First-principles data

1. Sc diffusion along the coincidence interface of Ru(0001) with Ti-terminated TiN(111), matched at 16:13 surface cells, rotated by 13.9°, TiN strained by 0.3% and 0.3%: RPBE (remark: the same calculation in r2SCAN missed its lab check; an idealized interface) segregation energy from its most stable site in bulk Ru (negative if bound) -0.31 eV
2. Cu diffusion along the Σ13 (31-40)[0001] symmetric tilt grain boundary in hcp Ru: r2SCAN meta-GGA (remark: this method missed its lab check) segregation energy from its most stable site in bulk Ru (negative if bound) -0.72 eV
3. Ta diffusion along the coincidence interface of Ru(0001) with Ta-terminated WC-type TaN(0001), surface cell ratio 16:13, misorientation 13.9°, ε1 = 2.2% and ε2 = 2.2% in TaN: RPBE (remark: the same calculation in r2SCAN missed its lab check; an idealized interface; metastable, as the host can rebuild around the defect) segregation energy from its most stable site in bulk Ru (negative if bound) -0.20 eV